DFT results

1. rocksalt magnesium monoxide, Na<sub>Mg</sub>–H<sub>i</sub> pair, charge -1, spin 1/2, about C3v symmetry, nucleus: Mg with 6 O at 2.05 to 2.11 Å, 3.55 Å from the atom with the most spin, mean of 3 alike: hybrid DFT (HSE06) (remark: this charge is never the stable one; the isotropic part lacks core polarization) ²⁵Mg Fermi contact term a<sub>iso</sub> -0.53 MHz, axial component b of the ²⁵Mg hyperfine tensor (A<sub>∥</sub> = A<sub>iso</sub> + 2b) -0.14 MHz
2. carbon (C) [Fd-3m, cubic], Mg<sub>C</sub>–V<sub>C</sub> pair, charge -2, spin 1, about D3d symmetry, nucleus: Mg with 6 C at 2.06 to 2.07 Å, part of the defect, 2.06 Å from the atom with the most spin: PBEsol on HSE06 geometries (remark: the isotropic part lacks core polarization) ²⁵Mg Fermi contact term a<sub>iso</sub> 4.69 MHz, axial component b of the ²⁵Mg hyperfine tensor (A<sub>∥</sub> = A<sub>iso</sub> + 2b) -0.17 MHz
3. BN [F-43m], Mg on B's site, charge +1, spin 1, about C3v symmetry, nucleus: Mg with 4 N at 1.82 to 1.85 Å, part of the defect, 1.85 Å from the atom with the most spin: DD-PBE0 on HSE06 geometries (remark: probably depends on the cell's size; the isotropic part lacks core polarization) ²⁵Mg Fermi contact term a<sub>iso</sub> 10.3 MHz, axial component b of the ²⁵Mg hyperfine tensor (A<sub>∥</sub> = A<sub>iso</sub> + 2b) 1.62 MHz